Simulation summary

As in Si(001) at +3.8% strain under Ga at Δμ = −0.9 eV
functional: r²SCAN
surface energy per unit area: 1.40 J m-2
chemical potential Δμ at clearing: -0.474 eV
phase-boundary distance: 0.43 eV
energy of segregation: -1.44 eV

Sb in Ge(001) at −3.9% strain under H at Δμ = −0.34 eV
functional: LDA
surface energy per unit area: 0.721 J m-2
chemical potential Δμ at clearing: -0.653 eV
phase-boundary distance: 0.26 eV
energy of segregation: -1.43 eV

Ge impurity in strained Si(001) under Te (ε = −0.5%, Δμ_Te = −0.7 eV)
functional: r2SCAN
surface energy per unit area: 0.839 J m-2
mean value of the surface stress: -1.23 N/m
phase-boundary distance: 0.56 eV
energy of segregation: -0.00603 eV